Computed values

HSE06 + one-dimensional multiphonon theory run on 4H-SiC (P63mc), interstitial Rh, net spin 2 μB at charge +1 and 1 μB at charge 0, in a metastable form at charge 0 (remark: the spin is unsure; the carrier changes its orbital on the way; one vibration describes it poorly; depends on where the coupling is taken; such values missed their lab check badly, and real capture can be far faster) finished: direct NMP hole capture cross section, 300 K, charge state 0 = 9.5e-19 cm², direct NMP hole capture cross section, 150 K, charge state 0 = 7.8e-19 cm², direct NMP hole capture cross section, 450 K, charge state 0 = 1.5e-18 cm², nonradiative hole capture coefficient at room temperature, direct multiphonon emission, for a centre initially in charge state 0 = 8.7e-12 cm³/s, E_a of the hole-capture cross-section σ_p(T) around 300 K (initial charge state q = 0) = 0.02 eV
a mean-field microkinetic model on RPBE//rev-vdW-DF2 (worse than guessing on published processes) run on rhodium thermal ALD on the Rh(211) surface by alternating Rh(CH2CHCH2)(CO)2 and N2H4 pulses, doses: 10 Pa for 2 s then 100 Pa for 10 s, with 5 s purges (remark: this model missed its lab check; every site acts as a step edge in the model; the precursor already loosens a ligand as it lands; the model has no sink for the precursor's carbon, so any that stays limits growth; no sign that the precursor is stable) finished: high-temperature end of the ALD window for a scan from 50 to 400 °C = 400 °C
one-shot HSE06 on r2SCAN+rVV10 orbitals and geometries run on free-standing Hf0.5Zr0.5O2 slab (parent phase: polar orthorhombic Pca21, orientation: (111), cation layers: 8), P ∥ c, alt. Hf/Zr planes, O swapped for 2 F on both sides, 4× per side per 45 Å² (remark: not checked against measurements; includes the effect of the field from its faces' net charge) finished: excess energy normalised to surface area, averaged over both sides, taking the crystal and free HF and H2O at 0 K as zero = -0.697 J m-2, energy above the monoclinic bulk (space group P21/c), with HF and H2O referenced to the free molecules at 0 K = -57.2 meV per cation, oxygen-to-fluorine substitution energy of the bare film per O replaced by 2 F (reactant HF, byproduct H2O, negative if favorable) = -1.466 eV
r2SCAN-D4//PBE0-D3(BJ) run on the gas-phase reaction B(NEtMe)3 → BH(NEtMe)2 + MeN=CHMe (remark: not checked against measurements) finished: enthalpy of activation at 298 K (one step) = 268.3 kJ/mol
ωB97M-V//ωB97X-D3(BJ) run on gas-phase ion-pair formation e⁻ + RuMe(CO)2 → RuMe(CO)⁻ + CO⁺ + e⁻ (remark: not checked against measurements; a ground state's spin is unsure) finished: 0 K thermochemical limit for the reaction = 14.63 eV
ωB97X-D3(BJ) run on gaseous MoCl4(OiPr), name: tetrachloro(isopropoxo)molybdenum finished: ZPE = 2.850 eV
DD-PBE0 run on O-site F dopant in amorphous InGaZnO (In/Ga/Zn = 2/1/2), n-type limit (E_F at the CBM), chemical potentials set by ½F2 and ½O2, original first shell of the O site: Zn at 2.01 Å, In at 2.08, 2.19 and 2.24 Å (remark: a learned potential made the glass; not checked against measurements; one site in one model) finished: energy required to form the defect in charge state +1 = -0.21 eV
HSE06-D3(BJ)//r2SCAN+rVV10 run on otherwise H-terminated GaN(0001) under −1.5% in-plane strain, reaction CH3* + H* → CH4(g) (recombinative desorption) at two neighbouring top atoms (Ga-CH3 and Ga-H), H adatoms at 0.75 per surface atom, 1.02 nm² cell (remark: r2SCAN+rVV10 missed its lab check on barriers) finished: E_a = 2.63 eV, reverse reaction barrier relative to the adsorbed product state = 0.48 eV
r2SCAN on HSE06 geometries run on OZn, Cr(Zn) defect, charge +2, spin 1, about C3v symmetry, nucleus: Cr with 4 O at 1.78 to 1.79 Å, part of the defect and with the most spin finished: net unpaired spin inside the atomic Voronoi polyhedron = 1.849 electrons
r2SCAN on r2SCAN+rVV10 geometries run on hydroxylated monoclinic HfO2(-111) surface (2.3 terminal OH/nm², 2.3 bridging OH/nm²), C atom (in C2F3O2; bonded to 2 O and C) of reacted CF3COOH (split into C2F3O2 (on Hf) and H (on O)), adsorption density 0.76 nm⁻² (remark: other products may be lower) finished: net Bader charge of the carbon atom in the ground state = 1.77 e
PBEsol run on Ni, Nb(Ni) defect finished: on-site magnetic moment of the solute = -0.2 Bohr magnetons, ΔM_tot (defective minus pristine cell) = -5.1 Bohr magnetons
PBE0-D3(BJ)//ωB97X-D3(BJ) run on gas-phase dissociative electron attachment e⁻ + AcOtBu → CH3C(O)OC(CH3)2 + CH3⁻, parent molecule: tert-butyl acetate (remark: not checked against measurements) finished: 0 K thermochemical limit for the reaction = 3.61 eV